First-principles data

r2SCAN-D4//rev-vdW-DF2 gives solid Sn(C6H12NS2)2(C4H9)2 (C6H12NS2 has SMILES CCCCN(C)C(=S)[S-], C4H9 has SMILES [CH2-]CCC) (molecular crystal, space group C2/c, 2 formula units per primitive cell) (remark: the same calculation in rev-vdW-DF2 missed its lab check on differences between like compounds) a static sublimation energy without vibrational contributions of 167.8 kJ mol⁻¹, a molar enthalpy of sublimation at T = 298 K of 164.8 kJ mol⁻¹ and a ΔE_disp (D4 part of the static sublimation energy) of 108.9 kJ mol⁻¹.

harmonic transition-state theory on optB88-vdW//rev-vdW-DF2 gives the elementary step MoNCl* + H* → MoN* + HCl* on β-Mo2N(001) with mixed Mo/N termination (remark: the same calculation in rev-vdW-DF2 missed its lab check on barriers; probably too high; only an estimate, as no saddle converged) a log10 of the forward rate constant in s⁻¹ at 200 °C, per site at unit coverages of -29.6, a log10 of the forward rate constant in s⁻¹ at 300 °C, per site at unit coverages of -21.9, a log10 of the forward rate constant in s⁻¹ at 400 °C, per site at unit coverages of -16.5 and a log₁₀(k_−1/s⁻¹), reverse step, per site with θ = 1 for each reacting adsorbate, T = 300 °C of -0.5.

CCSD(T)//ωB97X-D3(BJ) gives the gas-phase electron-impact dissociative ionization OsO2F2 + e⁻ → F⁺ + OsO2F + 2e⁻ (remark: not checked against measurements; some of this molecule's thresholds have a large triples correction) a minimum energy thermochemically required for the reaction at 0 K of 20.68 eV.

rev-vdW-DF2 gives a layer of adsorbed CH on Mo/Si-terminated tetragonal MoSi2(110) (1.25 nm² cell) (remark: not checked against measurements; the surface itself rearranges; may be far too high, as forms that rebuild the surface were set aside) an adlayer formation energy per adsorbate at 9.6/nm², with gaseous CH4 and H2 as reference states of 1.60 eV.

rev-vdW-DF2 predicts that a single Au adatom on Si(100)-(2×1), with one H on each dimer atom (remark: the same calculation in r2SCAN+rVV10 missed its lab check on barriers) has a hopping diffusion barrier E_hop along the lowest-barrier direction of 0.850 eV.

HSE06-D3//r2SCAN+rVV10 predicts that XeF2 on dried a-SiO2, free OH density 1.4 × 10¹⁴ cm⁻², with strained, exposed Si (coverage 0.69 per nm², intact) (remark: the same calculation in r2SCAN+rVV10 missed its lab check; one small patch, and a learned potential made the glass; the surface is metastable, as it has a lower form; at best metastable, as a reacted form is lower in r2SCAN+rVV10) has an adsorption energy E_ads (negative = exothermic) of -0.87 eV.

ωB97X-D3(BJ) gives the complex formed by InCl3 and SiH3N(CH3)2 in the gas phase before they exchange ligands to produce In(N(CH3)2)Cl2 and SiH3Cl (singlet) a Si–Cl distance (bond formed in the reaction) of 3.86 angstrom and a Mayer bond order for the silicon–chlorine bond established in the course of the reaction of 0.00.

r2SCAN+rVV10 predicts that anion-substituted WZ Al0.67Sc0.33N ([P] = 4.17% of anions) (stress-free, one quasi-random Al32Sc16P2N46 cell) has a (Z*_11 + Z*_22)/2 of P, mean, with axis 3 along c of -1.86 e and a mean Born effective charge of phosphorus parallel to the c axis of -3.13 e.